Simulation summary

According to MACE-MPA-0 (machine-learned potential), neutral interstitial O in orthorhombic TiIn₂O₅ [Cmcm] (48-atom supercell, elemental reference states) has an E_form of 1.05 eV.

According to GGA-PBEsol, neutral antisite Ni on the P sublattice in tetragonal Ni₂CeP₂ [I4/mmm] (25-atom supercell, elemental reference states) has an E_form of 1.54 eV.

According to HSE06, a neutral Ca vacancy (16-fold site) in Ca3Pt7Al2 [C2/m] (36-atom cell, from the pure elements) (remark: doubtful: it includes the strain energy of another functional's geometry) has an E_form of 2.51 eV.

At the r²SCAN level, neutral antisite Sn on the Se sublattice (site 2 of 2) in monoclinic Sn₅GeSe₆ [C2/m] (36-atom supercell, elemental reference states) (remark: doubtful) shows an E_form of 1.50 eV.

According to r²SCAN, neutral F at an interstitial site in orthorhombic Al₆P₂As₃Sb [Pmm2] (24-atom supercell, elemental reference states) has an E_form of -2.89 eV.

According to LDA, neutral antisite Ta on the Co sublattice (site 1 of 4) in tetragonal Co₁₂MoNb₂Ta [I4mm] (32-atom supercell, elemental reference states) (remark: doubtful: it includes the strain energy of another functional's geometry) has an E_form of 0.76 eV.

According to BEEF-vdW, a neutral Ge vacancy (4-fold site) in tetragonal AlZn₄Sr₂Ge₃ [P4̄m2] (30-atom supercell, elemental reference states) (remark: doubtful: it includes the strain energy of another functional's geometry) has an E_form of 0.90 eV.

According to HSE06, a neutral Se vacancy (next to 2 Cd and 2 Zn) in monoclinic Zn₂HgCd₃Se₆ [Cm] (36-atom supercell, elemental reference states) has an E_form of 2.92 eV.

According to GGA-PBEsol, neutral interstitial Cl in trigonal VCaRbCl₆ [P312] (27-atom supercell, elemental reference states) has an E_form of -0.59 eV.

At the GGA-PBEsol level, a neutral Ga-on-Y antisite in YRuGa [P-6m2] (36-atom cell, from the pure elements) shows an E_form of 1.53 eV.

According to WC, a neutral Li vacancy in orthorhombic ordered Rb₀.₅Li₀.₅Br [Immm] (40-atom supercell, elemental reference states) has an E_form of 4.04 eV.

According to HSE06, a neutral Cd vacancy in orthorhombic Zn₂HgCdTe₄ [Amm2] (32-atom supercell, elemental reference states) (remark: doubtful: it includes the strain energy of another functional's geometry) has an E_form of 3.16 eV.

At the r²SCAN level, neutral antisite Ti on the Pd sublattice in orthorhombic InPd₂Ti₂Sb [Fdd2] (24-atom supercell, elemental reference states) shows an E_form of 2.89 eV.

At the r²SCAN level, a neutral vanadium vacancy in trigonal V₂MnBaK₂O₈ [P3̄m1] (28-atom supercell, elemental reference states) (remark: doubtful) shows an E_form of 9.71 eV.

At the GGA-PBEsol level, a neutral Ge vacancy (site 3 of 5) in monoclinic AlZr₄Ge₇ [C2] (48-atom supercell, elemental reference states) (remark: doubtful: it relaxed to a cell whose proportions differ from the given one's by over 8%) shows an E_form of 1.71 eV.

According to HSE06, a neutral Al-on-P antisite in InAl2NP2 [I-4m2] (30-atom cell, from the pure elements) (remark: doubtful: it includes the strain energy of another functional's geometry) has an E_form of 3.57 eV.

At the LDA level, neutral antisite Ge on the Pd sublattice in tetragonal RhPdSrGe₂ [I4̄m2] (25-atom supercell, elemental reference states) (remark: doubtful: it includes the strain energy of another functional's geometry) shows an E_form of 1.22 eV.

According to optB88-vdW, neutral antisite Ga on the Mg sublattice in monoclinic SnGaMgN₃ [Cc] (36-atom supercell, elemental reference states) (remark: doubtful: it includes the strain energy of another functional's geometry) has an E_form of 1.97 eV.

At the PET-OMAD-S (machine-learned potential) level, a neutral Te vacancy (site 2 of 2) in trigonal MoWS₂SeTe [P3m1] (36-atom supercell, elemental reference states) (remark: doubtful: it includes the strain energy of another functional's geometry) shows an E_form of 1.83 eV.

At the LDA level, a neutral vanadium vacancy (site 2 of 4) in trigonal V₈Ta₃Ti [P3m1] (36-atom supercell, elemental reference states) (remark: doubtful: it includes the strain energy of another functional's geometry) shows an E_form of 2.63 eV.

According to r2SCAN+SOC, neutral antisite La on the Zr sublattice in monoclinic TaZrLaN₃ [P2₁/m] (24-atom supercell, elemental reference states) (remark: doubtful: it includes the strain energy of another functional's geometry) has an E_form of 1.96 eV.

According to MACE-MPA-0 (machine-learned potential), neutral antisite P on the Ga sublattice (site 5 of 6) in triclinic ordered GaP₀.₅Sb₀.₅ [P1] (24-atom supercell, elemental reference states) has an E_form of 1.58 eV.

According to r²SCAN, a neutral Y vacancy (next to 2 Pt and 2 Se) in orthorhombic Pt₂Y₇Se₂ [Imm2] (33-atom supercell, elemental reference states) has an E_form of 2.65 eV.

At the GGA-PBEsol level, a neutral Rb vacancy in tetragonal ordered Rb₀.₅Li₀.₅Cl [P4/nmm] (32-atom supercell, elemental reference states) shows an E_form of 5.13 eV.